crystal & space group & theory & magnetic moment per atom [Bohr magnetons per atom] \\
\hline
Mg$_{4}$VO$_{5}$ & I4/m & HSE06 & 0.00 \\